First-principles data

formula & symmetry & case & theory & remark & result \\
\hline
hydroxylated (-111) surface of monoclinic HfO2 with 2.3 terminal OH/nm² and 2.3 bridging OH/nm² & - & band of the rock of CH3 bonded to C (mixed with the twist of CH2 bonded to C and Zn; the lower in wavenumber of 2 such; 2 modes per cell) at the reacting site after the step O-H* + ZnEt2 → O-ZnEt* + C2H6, slab model with a cell area of 1.3 nm² & r2SCAN+rVV10 & such values missed their lab check in r2SCAN+rVV10; the product may have lower forms & intensity-weighted mean harmonic frequency 935 1/cm; ω_harm (D in place of H) 687 1/cm \\
prereaction adduct in the vapor-phase silylation AlCl3 + Si2Cl6 → Al(SiCl3)Cl2 + SiCl4 & - & spin singlet & PBE0-D3(BJ)//ωB97X-D3(BJ) & not checked against measurements & 298 K enthalpy referenced to the isolated reactants -34.8 kJ mol⁻¹ \\
α-Al2O3 & R-3c & Cl on O's site next to F on O's site, charge +1, spin 1/2, about C1 symmetry, nucleus: Al with 5 O at 1.80 to 2.20 Å, with the most spin & HSE06 & this charge is never the stable one & ²⁷Al CQ -5.63 MHz; η_EFG 0.27; local spin population from Voronoi analysis 0.238 electrons; spin-up minus spin-down s occupation in the atom's PAW sphere 0.067 electrons; l = 1 component of the spin population in the atom's PAW sphere 0.058 electrons; d-orbital spin population in the atom's PAW sphere 0.016 electrons \\
diffusion of the B interstitial or interstitialcy along the Σ3 (112)[1-10] symmetric tilt grain boundary in diamond-cubic Si & - & charge 0 & r2SCAN & not checked against measurements; a filled level lies in the conduction band, so the defect's own charge may not be the cell's & excess migration barrier over bulk for the easiest direction 0.82 eV; migration barrier in the easiest direction minus the bulk's, plus the segregation energy -0.46 eV \\
unsupported 6-cation-layer (010) slab cleaved from ferroelectric o-Hf0.5Zr0.5O2 (Pca21) & - & c the polar axis, planes alternately Hf and Zr, 2×1 in-plane supercell, bare, 2 Hf replaced by Gd and 1 missing O per 53 Å² cell, dopants in the middle layers & LDA on r2SCAN+rVV10 geometries & not checked against measurements; the doped film is only metastable; includes a rearrangement of a face & solution energy E_sol referenced to C-type Gd2O3 and monoclinic HfO2 -0.241 eV per Gd; absolute difference in vacuum-level step between the doped and undoped films 0.07 eV \\
reaction Ti(CH3)2Cp2(g) + 31/3 SiH2Cl2(g) → TiSi2(s) + 25/3 SiCl2(g) + 6 C2H4(g) + 13/3 H2(g) + 4 HCl(g) & - & - & RPBE//rev-vdW-DF2 & this method missed its lab check, putting depositions too far uphill & ΔEel for the reaction 13.69 eV; free energy change of the reaction at 200 °C, 1 bar of each gas 5.33 eV; free energy change of the reaction at 300 °C, 1 bar of each gas 3.66 eV; free energy change of the reaction at 400 °C, 1 bar of each gas 2.01 eV \\
polar orthorhombic (Pca21) HfO2 with La on 12.5% of the cation sites and compensating vacancies on 3.12% of the O sites, with the dopants filling adjacent cation planes in turn, normal to the polar phase's b axis & - & stress-free, Hf28La4O62 cell & r2SCAN+rVV10 & - & orientationally averaged static dielectric constant, clamped cell 23.1; low-frequency dielectric constant along [100], the long axis, at constant strain 20.8; static relative permittivity εr along the b axis at constant strain 22.9; κ along the polar axis c (static, fixed strain) 25.5 \\
amorphous SiO2 with 4.1 OH per nm² & - & intact adsorbed MoCl5, coverage 0.69 per nm² & r2SCAN on r2SCAN+rVV10 geometries & one small patch, and a learned potential made the glass; the surface is metastable, as it has a lower form & vacuum level (VL) shift due to the adsorbate, referenced to the adsorbate-free surface 0.15 eV \\
AlN (0001) face with adsorbed fluorine (F/top-layer Al atomic ratio = 0.75) & - & surface F atom (bonded to Al, and to Zn of the adsorbate; 0.1 Å below the adsorbate-free surface's top heavy atom; one of 3 alike) beside reacted ZnEt2 (split into C2H5Zn (on F) and C2H5 (on Al)), adsorbate coverage of 1.00 per nm² & PBEsol ΔSCF on r2SCAN+rVV10 geometries & its lab check passed, but had no case like this; the slab has an unscreened polarization field; the slab's own field lowers the top's lines by roughly 0.55 eV against the substrate's; other products may be lower & EB(F 1s) (adsorbate-free surface E_vac = 0, calibrated to one experimental line) 691.35 eV \\
N_O near the a-HfO2/a-InGa3Zn2O8 interface & - & 5.5 Å from interface 1 in a-HfO2, coordinated by 4 Hf & HSE06 & one site in one model; a metastable level; includes a wider rearrangement of the stack; not converged with the cell's size; this method missed its lab check & Et − Ev (+4/+3), a-InGa3Zn2O8 2.70 eV; (+4/+3) charge transition level below the CBM of amorphous InGa3Zn2O8 0.16 eV; Et − Ev (+4/+3), a-HfO2 2.17 eV; (+4/+3) charge transition level below the CBM of amorphous HfO2 3.38 eV \\
CsCl-type RuAl, Σ3 (111)[1-10] symmetric tilt GB & - & tensile loading along the GB normal, 0 K, lateral cell constrained, 28 sites, minimum in-plane width 4.2 Å, GBs 12 Å apart & RPBE & not checked against measurements & fractional change in ideal strength under tension relative to the perfect lattice pulled identically in its smallest cell -11.3 % \\
gaseous GaMe2I & - & name: iododimethylgallium & binary-encounter-Bethe (BEB) theory on G0W0 levels//ωB97X-D3(BJ) & not checked against measurements & total ionization cross section at an incident electron energy of 10 eV 0.226 Å²; total ionization cross section at an incident electron energy of 12 eV 1.48 Å²; total ionization cross section at an incident electron energy of 15 eV 3.54 Å²; total ionization cross section at an incident electron energy of 20 eV 7.20 Å²; total ionization cross section at an incident electron energy of 30 eV 11.8 Å²; total ionization cross section at an incident electron energy of 50 eV 14.9 Å² \\
V_N at a (11-20) 180° domain wall in wurtzite GaN & - & armchair polarity inversion boundary, +1 charge state, one defect for every 114 Å² of boundary & LDA on r2SCAN+rVV10 geometries & not checked against measurements; uncorrected for its images' field, which can attract the wall & E_bind (defect–wall, positive when attractive) 0.300 eV; magnitude of ΔE between the domains on either side of the wall 0.000 eV \\
reaction Al(N(CH3)2)(acac)* → Al(N(CH3)2)* + acac* on Al-terminated NiAl(100) & - & acac: acetylacetonate & RPBE//rev-vdW-DF2 & this method puts whole depositions too far uphill & reaction energy relative to isolated adsorbed species, without coadsorbate interactions 0.15 eV \\
NbB2 & P6/mmm & F trapped at a vacancy of Nb & RPBE on rescaled r2SCAN geometries & not checked against measurements; the real crystal is probably full of vacancies, unlike this ideal one & base-10 logarithm of the number of vacancies per host atom needed to bind half of the fluorine atoms at 100 °C -46.4; base-10 logarithm of the number of vacancies per host atom needed to bind half of the fluorine atoms at 400 °C -26.1; base-10 logarithm of the number of vacancies per host atom needed to bind half of the fluorine atoms at 800 °C -16.7 \\
amorphous SrTiO3 & - & reaction Ti-O + HCl → Ti-Cl + H-O of one molecule with one Ti-O bond, at one 2.12 Å bond picked as typical, with the attacked Ti bonded to 5 O, and the leaving O to 2 Ti and 2 Sr at angles of 97°, 100° and 134° to the bond & r2SCAN+rVV10 & a learned potential made the glass; other bonds change too; the molecule falls apart with no barrier & zero-point energy correction to the reaction energy (relative to the free gas and the empty glass) 0.17 eV \\
PtAl2 & Fm-3m & randomly placed Pt atoms on Al sites, Al-site fraction 9%, overall site fraction 5.8/100 & PBEsol & - & ρ 9.01 g cm⁻³; volume change relative to the perfect crystal with the same number of lattice sites (uncertainty at least 0.5 percentage points) 0.1 % \\
Th diffusion along the Σ11 [1-10] symmetric tilt boundary with a (113) boundary plane in fcc Ir & - & - & r2SCAN & this method missed its lab check & migration energy of the Th–vacancy pair on Ir sites along [1-10] 4.42 eV; migration energy of the Th–vacancy pair on Ir sites along [33-2] 4.87 eV \\
4H-SiC & P6_3mc & Mg dopant on a Si site adjacent to a Be dopant on a Si site, charge-state-specific ground-state geometry & HSE06 & the spin is unsure; not checked against measurements & (0/-1) charge transition level above the VBM at -1.5% hydrostatic volume change 0.684 eV; (0/-1) charge transition level above the VBM at +1.5% hydrostatic volume change 0.692 eV; CTL (0/-1) referenced to the valence band edge, +2% in-plane biaxial strain on (001) 0.678 eV; CTL (0/-1) from the valence band edge at -1% strain, [100] uniaxial loading, most favourable orientation 0.591 eV; CTL (0/-1) from the valence band edge at +1% strain, [100] uniaxial loading, most favourable orientation 0.668 eV \\
cerium-doped Hf0.5Zr0.5O2, antipolar orthorhombic phase (Pbca), dopant concentration 12.5% of cation sites & - & epitaxially strained to the (111) plane of the polar phase at +2% biaxial strain, in its own lowest-energy orientation, single Hf14Zr14Ce4O64 SQS & HSE06 on r2SCAN+rVV10 geometries & not checked against measurements & energy referenced to the polar Pca21 film 10.7 meV per formula unit \\
pristine Cu(111) & - & surface Cu atom (bonded to 9 Cu, and to N of the adsorbate; 0.2 Å above the adsorbate-free surface's top heavy atom) beside intact adsorbed SiH2(NEt2)2, adsorbate coverage of 0.67 per nm² & RPBE ΔSCF on r2SCAN+rVV10 geometries & its lab check passed, but had no case like this & BE(Cu 2p3/2) relative to the Fermi edge with single-line experimental calibration 932.56 eV; Cu 2p3/2 core-level shift with respect to the substrate line -0.25 eV \\
GaP & - & W dopant on a Ga site, charge +1, spin 1, about Td symmetry, nucleus: Ga with 4 P at 2.36 to 2.37 Å, 7.71 Å from the atom with the most spin, mean of 12 alike & DD-PBE0 on HSE06 geometries & the isotropic part lacks core polarization & ⁶⁹Ga isotropic hyperfine coupling 2.50 MHz; ⁶⁹Ga anisotropic hyperfine parameter b (A∥ = a + 2b) 0.23 MHz \\
gas–solid reaction 5 MoCl4(g) + 32 SiHCl3(g) → Mo5Si3(s) + 29 SiCl4(g) + 16 H2(g) & - & - & rev-vdW-DF2 & this method missed its lab check, putting depositions too far uphill & ΔEel for the reaction -15.45 eV; free energy change of the reaction at 200 °C, 1 bar of each gas -16.60 eV; free energy change of the reaction at 300 °C, 1 bar of each gas -16.72 eV; free energy change of the reaction at 400 °C, 1 bar of each gas -16.86 eV \\
amorphous 1:1:2 indium-gallium-zinc oxide & - & Zn atom (bonded to 4 O; to 5 O without the defect; 2.70 Å from the defect) at an O vacancy holding one H (charge +1; as H on metal; the missing O was bonded to 2 In and 2 Zn; nearest metals Zn at 1.7 Å, In at 2.2 Å, In at 2.5 Å, Zn at 2.7 Å and Ga at 3.2 Å) & HSE06 on r2SCAN geometries & such values missed their lab check; a learned potential made the glass & ⁶⁷Zn C_Q 19.9 MHz \\